Within SevenNet-l3i5 (machine-learned potential), Co2Ni2CuPd3 (Pmm2) is found to have a Θ_D (elastic) of 346.8 K. Within SevenNet-l3i5+D3(BJ) (machine-learned potential), ScTaS6 (Pm, No. 6) is found to have a modulus of rigidity (Hill average) of 23.85 GPa, a polycrystalline Young's modulus (Hill) of 60.91 GPa and a ν (Hill average) of 0.277. Ba2Mg4Pb3Sb (P-4m2, No. 115) was studied in r2SCAN+rVV10 (remark: doubtful: it includes the strain energy of another functional's geometry), where its mixing energy relative to BaMg2Pb2 and BaMg2Sb2 in the P4/nmm structure equals 5.869 meV per atom. Within HSE, ScTaO4 (I-4m2, No. 119) is found to have a computed VBM–CBM gap of 4.17 eV. Neutral nickel on the silicon site (next to 1 Ni, 3 Pt and 5 Ti) in Ti2PtNiSi2 (Pmn2_1, No. 31) (relative to the pure elements, supercell of 24 atoms) was studied in MACE-MPA-0 (machine-learned potential), where its energy of formation equals 1.70 eV. Sc2YN3 (I4/mmm, No. 139) was studied in GGA-PBEsol, where its lattice constant a equals 3.274 Å, its lattice parameter c equals 13.79 Å, its mass density equals 4.961 g/cc, its average nearest-neighbor distance equals 2.215 Å and its closest atom–atom distance equals 2.164 Å. A (100) slab of RbLiS (P4/nmm, No. 129) (6.5 Å slab) was studied in HSE06@PBE, where its CBM depth below vacuum equals 1.72 eV. Within r²SCAN, the neutral oxygen interstitial in AlN (36-atom simulation cell) is found to have a largest atomic shift in the host crystal of 0.555 Å. Within GGA-PBEsol, W6C5 (C2/m, No. 12) is found to have a closest atom–atom distance of 2.118 Å. TiMoN (Imma) was studied in PET-OMat-S (machine-learned potential), where its atomic volume equals 12.1 Å^3/atom. CdZnMoWO8 (P2, No. 3) was studied in GGA-PBEsol, where its formation energy equals -1.88 eV atom⁻¹. Within GGA-PBEsol, AlGa2PAs2 (P1, No. 1) is found to have a mass density of 4.393 g/cc, an average nearest-neighbor distance of 2.403 Å, a lattice constant a of 6.851 Å, a lattice constant b of 6.851 Å, a lattice parameter c of 9.688 Å and an average distance from Ga to its 4 nearest neighbors of 2.421 Å.